DFT results

| Crystal | Symmetry | Case | Functional | Remark | Result |
|---|---|---|---|---|---|
| monoclinic HfO2 | P21/c | substitutional Al on the Hf site (Al_Hf), charge 0, spin 1/2, about C1 symmetry, nucleus: O with 1 Al at 1.85 Å and 2 Hf at 2.03 to 2.13 Å, 2.65 Å from the atom with the most spin | HSE06 | a lower, rearranged state exists | ¹⁷O HFC principal value Aii (lowest in magnitude) -0.82 MHz; ¹⁷O HFC principal value Aii (second largest in magnitude) -0.89 MHz; ¹⁷O principal hyperfine coupling constant (largest in magnitude) -19.3 MHz; core spin-polarisation contribution to A_iso(¹⁷O) 4.89 MHz |
| clean Si(001)-2×1 | - | band of the bend of SiH bonded to two Cl and Ge (the lower in wavenumber of 2 such; one mode per cell) at the reacting site after the step SiH2Cl2(g) → SiHCl2* + H* (at the two atoms of one dimer (bare Si and bare Ge)), 2.4 nm² cell | PBEsol | the product may have lower forms | ν̃_harm 698 cm-1 |
| rutile-phase TiO2 with 1 substitutional Ge on the Ti sublattice per 8-formula-unit supercell | - | coherent (101) epilayer on IrO2 substrate, SG P-1 | r2SCAN+rVV10 | not checked against measurements | mean distance between titanium and its coordinating neighbours 1.949 Å; d_min of Ti bonds 1.888 Å; effective co-ordination number of titanium 5.9; largest deviation of Ti from its ideal lattice site 0.09 Å; mean distance between germanium and its coordinating neighbours 1.902 Å; d_min of Ge bonds 1.889 Å |
| methylated amorphous SiO2 (a model of SiOCH), with 2.8 Si-CH3 and 1.4 OH per nm² | - | reaction O-H* + RuCpEt(CO)2 → O-RuEt(CO)2* + CpH (RuCpEt(CO)2 = dicarbonyl(cyclopentadienyl)(ethyl)ruthenium) at a full inhibitor layer of (dimethylamino)trimethylsilane (bound by SiMe3(NMe2) + H* → SiC3H9* + C2H7N; 0.7 per nm²), 1.45 nm² cell, gas at 10 Pa | transition-state theory on optB88-vdW//r2SCAN+rVV10 | not checked against measurements; one patch of a glass that a learned potential made; the slab may have a lower form; with estimated vibrations | activation energy for reaction out of the adsorbed state from the Arrhenius equation at 250 °C 1.45 eV; log10 of the first-order rate constant for reaction of the adsorbed species, in s⁻¹, at 250 °C -1.5; decadic logarithm of the reverse reaction rate constant, k in s⁻¹, at 250 °C 9.1; activation energy from the local Arrhenius slope for gaseous product desorption at 250 °C 0.85 eV; base-10 logarithm of the product desorption rate constant in s⁻¹ at 250 °C 9.3; log10 of the reactive sticking coefficient at 250 °C -12.7 |
| bare TiN(100) versus amorphous SiO2 with 4.1 OH per nm² | - | initial uptake of MoOCl4 after the inhibitor butanal (100 Pa; a full layer wherever it stays), precursor at 10 Pa | transition-state theory on rev-vdW-DF2//r2SCAN+rVV10 (no better than guessing on published processes) | this method missed its lab check on sticking probabilities; first steps on ideal surfaces, not a film's selectivity; one patch of a glass that a learned potential made; the limits are for a further step that takes 1 s or no time; the slab has a lower form; this approach missed its lab check on selectivity | lower limit of log10(uptake rate on TiN(100) / uptake rate on SiO2) at 250 °C -14.2; lower limit of log10(uptake rate on TiN(100) / uptake rate on SiO2) at 400 °C -14.2; lower limit of log10(uptake rate on TiN(100) / uptake rate on SiO2) at 550 °C -14.2; upper limit of lg(R_TiN(100)/R_SiO2) at T = 250 °C -1.1; upper limit of lg(R_TiN(100)/R_SiO2) at T = 400 °C -1.0; upper limit of lg(R_TiN(100)/R_SiO2) at T = 550 °C -0.9 |
| near-interface W_In plus H in an a-Al2O3/a-In3GaZn2O8 stack | - | at a depth of 0.3 Å in amorphous In3GaZn2O8 from interface 1 | HSE06 | one site in one model | net magnetic moment (spin only) in charge state +2 0.00 Bohr magnetons |
| Mg-substituted wurtzite ZnO (33.3% cation-site substitution) | - | (0001) film, εxx = εyy = -2%, single SQS cell (Zn32Mg16O48) | r2SCAN | not checked against measurements | static k value perpendicular to the c-axis at fixed strain 7.11; static k value along c at fixed strain 7.84 |
| surface reaction SiF3N(CH3)2* → SiF2N(CH3)2* + F* on the Si-terminated IrSi(011) surface (axes b < a < c) | - | - | optB88-vdW//rev-vdW-DF2 | not checked against measurements | ΔrE for separately adsorbed species -1.55 eV |
| Ta impurity at the (11-22) symmetric tilt boundary with [1-100] tilt axis in hexagonal close-packed Ru | - | solute coverage of one atom per 0.95 nm² | RPBE | only its sign in r2SCAN was checked against measurements | Rice-Wang ΔW_sep per solute, no solute migration to a better surface site after cleavage (< 0 embrittling) 0.27 eV |
| intermediate of the gas-phase ligand exchange Ir(Me-amd)(CO)2 + BH3 → IrH(CO)2 + BH2N(C(CH3)(NCH3))(CH3) | - | singlet, with both the old and the new bonds; Me-amd: N,N'-dimethylacetamidinate | ωB97X-D3(BJ) | - | Ir–N separation for the bond that undergoes scission in the reaction 2.08 Å; MBO(Ir–N) for the bond broken during the reaction 0.51; B–H separation for the bond that undergoes scission in the reaction 1.31 Å; MBO(B–H) for the bond broken during the reaction 0.68; Ir–H distance (bond formed in the reaction) 1.87 Å; Mayer bond order (MBO) of the Ir–H bond created during the reaction 0.29 |
| amorphous MoO3 with 4.1 OH per nm² (a model of molybdenum's native oxide) | - | reaction [C4H9S]* + MoCl5 → Cl* + [C4H9S]MoCl4 at a full inhibitor layer of butanethiol (bound by BuSH + OH* → C4H9S* + H2O; 4.1 per nm²), less one molecule per cell,, 1.46 nm² cell | optB88-vdW//r2SCAN+rVV10 | not checked against measurements; a structure isn't fully relaxed; one patch of a glass that a learned potential made; other bonds change too | reaction energy before product desorption, relative to the separated reactants -0.64 eV |
| gas-phase electron-impact dissociative ionization e + ZrF4(PH3) → ZrF4⁺ + PH3 + 2e | - | - | r2SCAN-D4//ωB97X-D3(BJ) | not checked against measurements | thermochemical onset at 0 K 13.83 eV |